Calculated properties

surface reaction SiH$_2$I$_2$_ad → SiH$_2$I_ad + I_ad on Si-terminated Mo$_3$Si(110) in the presence of 14.8 coadsorbed F per nm², 1.35 nm² of surface per periodic cell by RPBE//rev-vdW-DF2 (remark: the layer has a lower arrangement that the search missed; the surface itself rearranges; counts from the reactant's rearranged layer; the top may be too high, as its layer is in a higher form than the reactant's; may include a further rebuilding of the surface; only an estimate, as no saddle converged; it binds differently on the clean surface) -> energy of the transition state less that on the clean surface, both relative to the gas 4.76 eV
PH$_3$* dissociation to PH$_2$* + H* at the (111) surface of copper by optB88-vdW//rev-vdW-DF2 (remark: not checked against measurements) -> reaction energy (each species adsorbed separately) -0.06 eV
diamond(100)-(2×1), with one H on each dimer atom, after adsorbing 7.9 O per nm², removal of one surface atom as CO2(g), simulation cell with a 1.01 nm² cross-section parallel to the surface by r²SCAN+rVV10 (remark: not checked against measurements; an upper bound) -> removal energy (at the easiest site found, with any ligands taken from the surface) 2.44 eV
solute InCl$_2$(H$_2$O)-NH$_2$ in liquid H2O, dash indicates the target bond, before onset of attack by B3LYP-D4/C-PCM -> In-N distance (bond to the leaving group) 2.212 Å
amorphous oxide of In and Zn in the atomic ratio 1:2, O atom (bonded to 1 In and 3 Zn; 3.09 Å from the defect) at interstitial H (charge +1; as a hydroxyl; nearest metals Zn at 2.3 Å, In at 2.7 Å, Zn at 2.8 Å, In at 2.9 Å and Zn at 3.0 Å) by HSE06 on r²SCAN geometries (remark: such values missed their lab check; a learned potential made the glass; includes a lasting rearrangement of the glass) -> quadrupole coupling C_Q of ¹⁷O -2.42 MHz
thermal ALD of Rh on Rh(211) from [RhCl(CO)2]2, then H2, doses: 10 Pa for 2 s then 100 Pa for 10 s, with 5 s purges by a mean-field microkinetic model on optB88-vdW//rev-vdW-DF2 (worse than guessing on published processes) (remark: this model missed its lab check; every site acts as a step edge in the model; the model has no sink for the precursor's carbon, so any that stays limits growth; unlimited, CVD-like growth from an endless supply of gas) -> net Rh growth per cycle (300 °C) 76 atoms/nm², net Rh growth per cycle (400 °C) 2100 atoms/nm²
antiferroelectric lead(II) zirconate, Mn$_{\mathrm{i}}$ by r2SCAN (remark: a lower state may be missing) -> local moment on the Mn atom (charge 0, in its PAW sphere) 3.26 μB, local moment on the Mn atom (charge -1, in its PAW sphere) 3.72 μB, local moment on the Mn atom (charge -4, in its PAW sphere) 3.37 μB, local moment on the Mn atom (charge -5, in its PAW sphere) 2.31 μB
amorphous multicomponent oxide with In, Ga and Zn cations in a mole ratio of 3:2:1, In atom (bonded to 5 O; 3.55 Å from the defect) at an O vacancy (charge +2; the missing O was bonded to 1 In and 2 Ga; nearest metals Ga at 1.7 Å, In at 2.3 Å, Ga at 2.9 Å, Ga at 3.0 Å and In at 3.5 Å) by HSE06 on r²SCAN geometries (remark: such values missed their lab check, which had only other elements; a learned potential made the glass) -> quadrupole coupling C_Q of ¹¹⁵In -317 MHz